formula, symmetry, system, method, remark, axial ¹⁹⁵Pt hyperfine coupling b (A∥ = a + 2b) [MHz]
c-Si, -, "Pt_Si-As_Si complex, charge 0, spin 1/2, about Cs symmetry, nucleus: Pt with 3 Si at 2.31 to 2.33 Å and 1 As at 2.43 Å, part of the defect and with the most spin", DD-PBE0 on HSE06 geometries, "transition-metal guests' couplings missed their lab check; the orbital term is left out, and may be large", 257
alpha-quartz SiO2, P3_221, "Pt_Si, charge 0, spin 1, about C2 symmetry, nucleus: Pt with 4 O at 1.87 to 1.89 Å, part of the defect and with the most spin", r2SCAN on HSE06 geometries, "transition-metal guests' couplings missed their lab check; the orbital term is left out, and may be large; in a test radical the isotropic part was over 25% off the all-electron value", 66.8
beta-Si3N4, -, "Pt_Si, charge -3, spin 1/2, about C1 symmetry, nucleus: Pt with 4 N at 2.00 to 2.28 Å and 1 Si at 2.30 Å, part of the defect and with the most spin", PBEsol on HSE06 geometries, "transition-metal guests' couplings missed their lab check; the orbital term is left out, and may be large", 255